First-principles data

Compound	System	Functional	Remark	H(298 K) − ΣH(free reactants, 298 K) [kJ mol⁻¹]
product complex for the gas-phase abstraction reaction Hf(CH₃O)₄ + NH₂ → Hf(CH₃O)₃(HCHO) + NH₃	multiplicity = 2	ωB97M-V//ωB97X-D3(BJ)	not checked against measurements	-123.8